DFT results

compound  case  theory  shortest Sn–Te bond length, q = +4 [Å]  off-centre displacement of the Sn atom at charge +4 [Å]  shortest Sn–Cd bond length, q = +2 [Å]  off-centre displacement of the Sn atom at charge +2 [Å]  shortest Sn–Cd bond length, q = 0 [Å]  off-centre displacement of the Sn atom at charge 0 [Å]
cubic cadmium telluride  substitutional Sn on the Te site  HSE  2.97  2.35  2.82  1.80  2.75  0.07